Computed values

Compound	Space group	System	Theory	Remark	Result
tetragonal Pd5PbAs	P4/mmm	-	DFT (r2SCAN)	-	density of electronic states g(E) within roughly 0.2 eV on either side of the Fermi level 0.444 states/eV per atom
orthorhombic Ti4ReCo	Cmmm	-	DFT-PBEsol	-	density of electronic states g(E) within roughly 0.2 eV on either side of the Fermi level 1.228 states/eV per atom; Voigt–Reuss–Hill shear modulus 76.46 GPa; Hill Young's modulus E_H 199.2 GPa; Poisson's ratio from the Hill-averaged bulk and shear moduli 0.302; aggregate compressional wave velocity V_P 5.703 km/s; aggregate shear-wave velocity V_S 3.035 km/s
monoclinic Pt3Ni4Sn	C2/m	-	DFT (r2SCAN)	-	density of electronic states g(E) within roughly 0.2 eV on either side of the Fermi level 1.207 states/eV per atom
Nb5Cr2	R-3m	on the lattice of Nb5Mo2	DFT (r2SCAN)	-	density of electronic states g(E) within roughly 0.2 eV on either side of the Fermi level 1.136 states/eV per atom
rhombohedral PtRu	R-3m	-	DFT (LDA)	-	density of electronic states g(E) within roughly 0.2 eV on either side of the Fermi level 1.425 states/eV per atom; mean Fermi velocity ⟨v_F⟩ 4.332 10⁵ m/s
RhCo6	C2/m	+1.5% biaxial strain in the (001) plane, other dimensions held	DFT-PBEsol	-	density of electronic states g(E) within roughly 0.2 eV on either side of the Fermi level 1.245 states/eV per atom; spin polarization near the Fermi level -57.70 %; maximum local spin moment 1.712 μ_B; E_strained − E_unstrained 7.738 meV per atom; mean in-plane stress (negative in compression) 7.658 GPa
ZrWCoSi2	I-4m2	-	DFT-PBEsol	-	density of electronic states g(E) within roughly 0.2 eV on either side of the Fermi level 0.868 states/eV per atom; spin polarization near the Fermi level -32.31 %; maximum local spin moment 0.838 μ_B
MgRu2CoC	P4/mmm	-	MS-B86bl	-	density of electronic states g(E) within roughly 0.2 eV on either side of the Fermi level 0.756 states/eV per atom
Hf2ZrMoN2	Amm2	on the lattice of Hf2TiMoN2	DFT-PBEsol	-	density of electronic states g(E) within roughly 0.2 eV on either side of the Fermi level 0.475 states/eV per atom
Zr3AlN	Cmcm	+1.5% uniaxial strain along [001]	hybrid DFT (HSE06)	-	density of electronic states g(E) within roughly 0.2 eV on either side of the Fermi level 0.379 states/eV per atom; E_strained − E_unstrained 2.684 meV per atom; uniaxial stress σ (positive in tension) 3.197 GPa
ZrTaSnS6	Cm	+0.5% biaxial strain in the (001) plane	HSE06+D3(BJ)	-	density of electronic states g(E) within roughly 0.2 eV on either side of the Fermi level 0.166 states/eV per atom
tetragonal Rh3IrAl4	P4/mmm	(110) biaxial strain, ε = +1%	TM	-	density of electronic states g(E) within roughly 0.2 eV on either side of the Fermi level 0.294 states/eV per atom
tetragonal BeHgGe2As4	I-42m	-	rSCAN	-	density of electronic states g(E) within roughly 0.2 eV on either side of the Fermi level 0.047 states/eV per atom
monoclinic Ca2NiN2	C2/m	uniaxially strained by +1% along [010]	r2SCAN+rVV10	-	density of electronic states g(E) within roughly 0.2 eV on either side of the Fermi level 0.249 states/eV per atom; E_strained − E_unstrained 0.851 meV per atom; uniaxial stress σ (positive in tension) 1.833 GPa
tetragonal SrMgSb	I4/mmm	same cell size and shape as CaMgSb	r2SCAN+SOC	-	density of electronic states g(E) within roughly 0.2 eV on either side of the Fermi level 0.230 states/eV per atom
Pt5Cu	P-62m	-	DFT-PBEsol	-	density of electronic states g(E) within roughly 0.2 eV on either side of the Fermi level 1.585 states/eV per atom; Voigt–Reuss–Hill shear modulus 66.69 GPa; Hill Young's modulus E_H 184.4 GPa; C11 388.8 GPa; C12 226.3 GPa; C13 190.4 GPa
rhombohedral BaCa2Cu2Al2	R-3m	-	DFT-PBEsol	-	density of electronic states g(E) within roughly 0.2 eV on either side of the Fermi level 0.772 states/eV per atom
InGaNSb	P3m1	at 6 GPa	v2-sregTM	-	density of electronic states g(E) within roughly 0.2 eV on either side of the Fermi level 0.289 states/eV per atom
orthorhombic LaSn	Cmcm	-	optB86b-vdW	-	density of electronic states g(E) within roughly 0.2 eV on either side of the Fermi level 0.836 states/eV per atom; mean Fermi velocity ⟨v_F⟩ 3.217 10⁵ m/s
orthorhombic Au2CdGeSe4	Amm2	-	PBEsol+D3(BJ)	-	density of electronic states g(E) within roughly 0.2 eV on either side of the Fermi level 0.433 states/eV per atom
tetragonal ScAu6Zn	P4/mmm	-	DFT-PBEsol	-	density of electronic states g(E) within roughly 0.2 eV on either side of the Fermi level 0.442 states/eV per atom
trigonal Hf3Ti3CN2	P31m	-	DFT-PBEsol	-	density of electronic states g(E) within roughly 0.2 eV on either side of the Fermi level 1.023 states/eV per atom
W2Pt4Ni3	C2/m	-2.4% uniaxial strain along [100]	HISS	-	density of electronic states g(E) within roughly 0.2 eV on either side of the Fermi level 0.333 states/eV per atom
rhombohedral FeNiF6	R-3	-	DFT-PBEsol	-	density of electronic states g(E) within roughly 0.2 eV on either side of the Fermi level 0.229 states/eV per atom; spin polarization near the Fermi level 66.41 %; maximum local spin moment 3.491 μ_B
NbCu2	Fd-3m	-	DFT (r2SCAN)	-	density of electronic states g(E) within roughly 0.2 eV on either side of the Fermi level 0.765 states/eV per atom; spin polarization near the Fermi level -16.13 %; Voigt–Reuss–Hill shear modulus 72.86 GPa; Hill Young's modulus E_H 192.2 GPa; C11 282.1 GPa; C12 124.3 GPa
Nb2Ga3	Cmcm	-	OFR2	-	density of electronic states g(E) within roughly 0.2 eV on either side of the Fermi level 0.471 states/eV per atom
cubic Ru2FeAl	Fm-3m	-	TM	not the ground state	density of electronic states g(E) within roughly 0.2 eV on either side of the Fermi level 0.654 states/eV per atom; mean Fermi velocity ⟨v_F⟩ 3.224 10⁵ m/s; spin polarization near the Fermi level 72.66 %; maximum local spin moment 2.675 μ_B
orthorhombic TaTiNb5Pd	Immm	uniaxially strained by +1.2% along [100]	BEEF-vdW	-	density of electronic states g(E) within roughly 0.2 eV on either side of the Fermi level 1.380 states/eV per atom; E_strained − E_unstrained 0.979 meV per atom; uniaxial stress σ (positive in tension) 1.403 GPa
cubic Yb3InC	Pm-3m	uniaxially strained by -0.5% along [111]	SCAN	-	density of electronic states g(E) within roughly 0.2 eV on either side of the Fermi level 1.440 states/eV per atom
tetragonal TiMnIrNi	P4_2/mmc	-	DFT-PBEsol	doubtful: it relaxed to a cell whose proportions differ from the given one's by over 8%	density of electronic states g(E) within roughly 0.2 eV on either side of the Fermi level 0.834 states/eV per atom; spin polarization near the Fermi level -19.41 %; Voigt–Reuss–Hill shear modulus 104.1 GPa; Hill Young's modulus E_H 268.6 GPa; C11 283.3 GPa; C12 141.5 GPa
hexagonal CeCuCd	P-62m	-	DFT-PBEsol	-	density of electronic states g(E) within roughly 0.2 eV on either side of the Fermi level 2.248 states/eV per atom; spin polarization near the Fermi level 10.44 %; maximum local spin moment 0.069 μ_B
monoclinic Mn2Au4Cu3	C2/m	-	DFT (LDA)	-	density of electronic states g(E) within roughly 0.2 eV on either side of the Fermi level 0.368 states/eV per atom; spin polarization near the Fermi level -14.52 %; maximum local spin moment 3.689 μ_B